the gas-phase dissociative ionization e⁻ + Mn(CO)3 → Mn(CO)2 + CO⁺ + 2 e⁻ by B2GP-PLYP-D3(BJ)//ωB97X-D3(BJ) (remark: not checked against measurements; spin-contaminated) -> reaction threshold energy from thermochemistry at 0 K 14.73 eV
Ge-I, substitutional Pb (Pb_{Ge}), with the pure elements as reservoirs by r2SCAN with HSE06 band edges (remark: an unsure finite-size correction; not checked against measurements) -> defect formation energy with EF halfway between the VBM and CBM 0.93 eV, thermodynamically stable charge state at EF = E_VBM + Eg/2 0.00 e
elementary step N₂H₄* + Cl* ⟶ NH₂NH* + HCl* on Cl-precovered Mo(110) at 8.9 Cl per nm², 1.12 nm² cell by optB88-vdW//rev-vdW-DF2 (remark: the same calculation in rev-vdW-DF2 missed its lab check on clean surfaces' barriers; the layer rearranges into a higher form than its reference, and a lower one may exist; the barrier may be too high, as the path starts above the reactants' lowest state) -> energy barrier measured from the isolated adsorbed reactants 0.81 eV, reverse barrier referenced to the products adsorbed separately 0.70 eV
metal-insulator-metal stack (amorphous HfO₂, Ti₃AlC(001) electrodes), model's only Ti atom bonded to three Al, two Hf, one C and one O in the electrode in a stack by PBEsol on r2SCAN geometries (remark: atoms' shifts narrowly missed their lab check; one small model of the interface; the stack's own moments are left out) -> Ti 2p binding-energy shift without final-state screening, taking the mean line inside the electrode as zero 0.37 eV
Ga-doped polar orthorhombic Hf₀.₅Zr₀.₅O₂ (Pca2₁) with Ga on 6.25% of cation sites and charge-compensating vacancies on 1.56% of O sites, (001) film at +1% biaxial strain, one quasi-random Hf15Zr15Ga2O63 cell, single domain, axis 1 the long one and 3 along the polarization as counted from fluorite by r2SCAN (remark: not checked against measurements) -> effective piezoelectric coefficient d33,f of a clamped film along the film normal -3.93 pm/V
hydroxylated monoclinic ZrO₂(1̄11) facet bearing 4.5 bridging OH groups per square nanometer, acetylacetone (enol) adsorbed, 1.33 nm² cell by rev-vdW-DF2//r2SCAN+rVV10 (remark: not checked against measurements) -> molecular adsorption energy, E(surface + molecule) − E(surface) − E(molecule) -1.02 eV
gaseous ZrH(NHMe)3, name: hydridotris(methylamido)zirconium by ωB97M-V//ωB97X-D3(BJ) -> contribution of nitrogen 2p atomic orbitals to the molecular orbital that loses an electron on vertical ionization 74 %, contribution of hydrogen 1s atomic orbitals to the molecular orbital that loses an electron on vertical ionization 14 %, contribution of zirconium 4d atomic orbitals to the molecular orbital that loses an electron on vertical ionization 7 %, r_rms (ionized orbital, vertical ionization) 1.6 Å
gaseous 1-C6H12⁺, doublet, cation of: 1-hexene by ωB97X-D3(BJ) -> r_min(C–H bond) 1.096 Å, r_max(C–H) 1.102 Å, shortest C–C bond distance 1.405 Å, maximum C-C bond length 1.607 Å
one Cr atom on a free-standing octahedral (1T) PtSe₂ monolayer missing one Se atom from the upper face and a nearest Se atom from the lower face by HSE06+rVV10 on r2SCAN+rVV10 geometries (remark: the same calculation in r2SCAN+rVV10 missed its lab check; a lower state that displaces an atom of the sheet isn't counted) -> Eb at the lowest-energy site, relative to the free atom (positive = bound) 3.54 eV, relative energy of the deepest site (zero: adatom on pristine sheet) -2.02 eV
amorphous In-Ga-Zn oxide (In:Ga:Zn = 5:1:3), In atom (bonded to 6 O; 3.89 Å from the defect) at an O vacancy holding two H (charge 0; as two H on metals; the missing O was bonded to 2 In and 1 Zn; nearest metals In at 2.1 Å, In at 2.1 Å, Zn at 2.2 Å, In at 3.2 Å and Zn at 3.2 Å) by r2SCAN (remark: such values missed their lab check, which had only other elements; a learned potential made the glass) -> C_Q(¹¹⁵In) 161 MHz, electric-field-gradient (EFG) asymmetry η 0.54
GaAs in F4̄3m, ordered alloy with Mg on 1 of 8 Ga sites, neutral Ga7MgAs8 cell of symmetry F-43m, in shear on (111) along [11-2], other stresses relaxed by r2SCAN -> normal strain εn across the shear plane at γ = 1.4% 0.0 %, normal strain εn across the shear plane at γ = 3.5% 0.0 %, normal strain εn across the shear plane at γ = 7% -0.1 %, normal strain εn across the shear plane at γ = 10.5% -0.1 %, normal strain εn across the shear plane at γ = 14% -0.2 %, normal strain εn across the shear plane at γ = 17.5% -0.3 %
amorphous In-Ga-Zn oxide (In:Ga:Zn = 2:3:1), Zn atom (bonded to 4 O; 2.28 Å from the defect) at interstitial H (charge -1; as H on metal; nearest metals Zn at 1.6 Å, Ga at 1.9 Å, Zn at 2.3 Å, Ga at 2.8 Å and Ga at 3.0 Å) by HSE06 on r2SCAN geometries (remark: such values missed their lab check; a learned potential made the glass; usually not the lowest form at this charge) -> nuclear quadrupole coupling constant C_Q of ⁶⁷Zn 27.0 MHz
reaction RhH(PF₃)₄(gas) + 1/3 Si₃H₈(gas) ⟶ RhSi(solid) + 4 PF₃(gas) + 11/6 H₂(gas) by r2SCAN+rVV10//rev-vdW-DF2 (remark: this method missed its lab check, putting depositions too far uphill) -> ΔE_rxn (electronic) 0.84 eV, reaction Gibbs energy at 200 °C with all gaseous species at partial pressures of 1 bar -2.45 eV, reaction Gibbs energy at 300 °C with all gaseous species at partial pressures of 1 bar -3.06 eV, reaction Gibbs energy at 400 °C with all gaseous species at partial pressures of 1 bar -3.67 eV
amorphous gallium-zinc oxide (5:1 Ga:Zn), Ga atom (bonded to 4 O at 1.84 to 1.87 Å) (the higher in coupling of 2 such), defect-free, quenched sample 2 by r2SCAN (remark: such values missed their lab check; a learned potential made the glass) -> ⁷¹Ga C_Q 13.3 MHz, electric-field-gradient (EFG) asymmetry η 0.09
zinc blende Ge₀.₅Si₀.₅, substitutional In on the Ge site (In_{Ge}), ordered model, charge -1 by HSE06 -> isotropic on-site force constant of In 11.2 eV/Å²
the aqueous cleavage of the Si-H bond of Si(OSiH3)(SiH3)2-H (a cluster model of silicon's native oxide) by water, 3 further explicit waters, in pure water, associative path by DLPNO-CCSD(T)/CBS//B3LYP-D4 plus ωB97M-V/SMD solvation (remark: this method missed its lab check) -> Δ‡G at 25 °C (greatest increase from the reactants or any preceding local minimum) 110.9 kJ/mol, lg(k/s⁻¹) per bond from Eyring theory in pure H2O at 25 °C -6.6